Computed values

We ran G0W0@r2SCAN (with r2SCAN's spin-orbit coupling added) on monoclinic TlSbSeS [P21/m] and found that its calculated G0W0+SOC direct band gap is 0.54 eV and its calculated G0W0+SOC direct–fundamental gap difference is 0.09 eV.
When K2TeSe2 [Cmc21] is calculated with G0W0@r2SCAN (with r2SCAN's spin-orbit coupling added), the calculated G0W0+SOC direct band gap is 1.71 eV and the calculated G0W0+SOC direct–fundamental gap difference is 0.16 eV.